Calculated properties

## bare Ru(0001) surface, full inhibitor layer of 1,3-dimethylimidazol-2-ylidene (bound by IMe → C5H7N2* + ½ H2), 1.57 nm² supercell, coverage of 3.8 molecules/nm²
r²SCAN+rVV10 results
diameter of the largest hole left once the weakest-bound molecule is removed: 2.9 angstrom
surface coverage θ from the molecules' van der Waals radii: 0.98
diameter of the largest gap in the layer: 0.9 angstrom
⟨z$_{top}$⟩ of the adsorbed molecules relative to the surface: 5.3 angstrom

## clean TiN(100) surface, full inhibitor layer of methoxytrimethylsilane (bound by SiMe3(OMe) → SiC4H11O* + ½ H2), 1.78 nm² supercell, coverage of 2.2 molecules/nm²
r²SCAN+rVV10 results
remark: its electronic state is in doubt; this layer may not form
diameter of the largest hole left once the weakest-bound molecule is removed: 6.6 angstrom
surface coverage θ from the molecules' van der Waals radii: 0.83
diameter of the largest gap in the layer: 2.3 angstrom
⟨z$_{top}$⟩ of the adsorbed molecules relative to the surface: 5.3 angstrom

## bare Mo(110), full inhibitor layer of octylphosphonic acid (bound by OctPO3H2 → PC8H18O3* + ½ H2), 1.54 nm² cell, 5.9 molecules per nm²
r²SCAN+rVV10 results
diameter of the largest hole left once the weakest-bound molecule is removed: 0.3 angstrom
surface coverage θ from the molecules' van der Waals radii: 1
diameter of the largest gap in the layer: 0.0 angstrom
⟨z$_{top}$⟩ of the adsorbed molecules relative to the surface: 13.7 angstrom

## bare W(110) surface, full inhibitor layer of imidazole (bound by imidazole → C3H3N2* + ½ H2), 1.48 nm² supercell, coverage of 6.1 molecules/nm²
r²SCAN+rVV10 results
diameter of the largest hole left once the weakest-bound molecule is removed: 2.7 angstrom
surface coverage θ from the molecules' van der Waals radii: 0.98
diameter of the largest gap in the layer: 0.6 angstrom
⟨z$_{top}$⟩ of the adsorbed molecules relative to the surface: 5.1 angstrom

## bare Cu(111), full inhibitor layer of (dimethylamino)dimethyl(octyl)silane (bound by SiMe2(nOct)(NMe2) → SiC12H28N* + ½ H2), 1.48 nm² cell, 1.3 molecules per nm²
r²SCAN+rVV10 results
diameter of the largest hole left once the weakest-bound molecule is removed: 6.5 angstrom
surface coverage θ from the molecules' van der Waals radii: 0.96
diameter of the largest gap in the layer: 1.1 angstrom
⟨z$_{top}$⟩ of the adsorbed molecules relative to the surface: 7.3 angstrom

## amorphous Al2O3 with 7.2 OH per nm², full inhibitor layer of aniline (bound by aniline + OH* → C6H6N* + H2O), 1.11 nm² cell, 4.5 molecules per nm²
r²SCAN+rVV10 results
remark: one patch of a glass that a learned potential made; the full layer is unfavourable at 200 °C and 100 Pa; the slab has a lower form
diameter of the largest hole left once the weakest-bound molecule is removed: 2.7 angstrom
surface coverage θ from the molecules' van der Waals radii: 0.94
diameter of the largest gap in the layer: 1.5 angstrom
⟨z$_{top}$⟩ of the adsorbed molecules relative to the surface: 4.5 angstrom

## amorphous Si$_3$N$_4$ surface with 4.3 NH$_2$ nm⁻² and 4.3 NH nm⁻², full inhibitor layer of chlorotrimethylsilane (bound by SiMe3Cl + H* → SiC3H9* + HCl), 1.16 nm² supercell, coverage of 2.6 molecules/nm²
r²SCAN+rVV10 results
remark: one patch of a glass that a learned potential made; the full layer is unfavourable at 200 °C and 100 Pa; the slab has a lower form; this layer may not form
diameter of the largest hole left once the weakest-bound molecule is removed: 4.4 angstrom
surface coverage θ from the molecules' van der Waals radii: 0.77
diameter of the largest gap in the layer: 3.9 angstrom
⟨z$_{top}$⟩ of the adsorbed molecules relative to the surface: 3.5 angstrom

## amorphous HfO$_2$ surface bearing 6.7 OH groups per nm², full inhibitor layer of (dimethylamino)trimethylsilane (bound by SiMe3(NMe2) + H* → SiC3H9* + C2H7N), 1.19 nm² supercell, coverage of 2.5 molecules/nm²
r²SCAN+rVV10 results
remark: one patch of a glass that a learned potential made; sensitive to the site
diameter of the largest hole left once the weakest-bound molecule is removed: 5.1 angstrom
surface coverage θ from the molecules' van der Waals radii: 0.76
diameter of the largest gap in the layer: 3.5 angstrom
⟨z$_{top}$⟩ of the adsorbed molecules relative to the surface: 3.5 angstrom

## amorphous SiO$_2$ surface bearing 4.1 OH groups per nm², full inhibitor layer of benzaldehyde (bound by benzaldehyde + H* → C7H7O*), 1.45 nm² supercell, coverage of 3.4 molecules/nm²
r²SCAN+rVV10 results
remark: one patch of a glass that a learned potential made; the slab has a lower form; this layer may not form
diameter of the largest hole left once the weakest-bound molecule is removed: 3.8 angstrom
surface coverage θ from the molecules' van der Waals radii: 0.85
diameter of the largest gap in the layer: 2.9 angstrom
⟨z$_{top}$⟩ of the adsorbed molecules relative to the surface: 5.0 angstrom

## AlN(0001) with 75% of the surface Al atoms bearing NH$_2$ and 25% bearing NH$_3$, full inhibitor layer of butylphosphonic acid (bound by BuPO3H2 → PC4H10O3* + H*), 1.00 nm² supercell, coverage of 4.0 molecules/nm²
r²SCAN+rVV10 results
remark: the polar slab has an unscreened field; this layer may not form
diameter of the largest hole left once the weakest-bound molecule is removed: 3.4 angstrom

## hydroxylated rutile SnO2(110), with 4.7 terminal OH and 4.7 bridging OH per nm², full inhibitor layer of butanethiol (bound by BuSH + OH* → C4H9S* + H2O), 1.29 nm² supercell, coverage of 3.1 molecules/nm²
r²SCAN+rVV10 results
remark: this layer may not form
diameter of the largest hole left once the weakest-bound molecule is removed: 4.3 angstrom
surface coverage θ from the molecules' van der Waals radii: 0.90
diameter of the largest gap in the layer: 1.3 angstrom
⟨z$_{top}$⟩ of the adsorbed molecules relative to the surface: 4.2 angstrom

## bare Co(0001) surface, full inhibitor layer of acetic acid (bound by AcOH → C2H3O2* + ½ H2), 1.47 nm² supercell, coverage of 6.8 molecules/nm²
r²SCAN+rVV10 results
diameter of the largest hole left once the weakest-bound molecule is removed: 2.3 angstrom
surface coverage θ from the molecules' van der Waals radii: 0.98
diameter of the largest gap in the layer: 0.8 angstrom
⟨z$_{top}$⟩ of the adsorbed molecules relative to the surface: 4.5 angstrom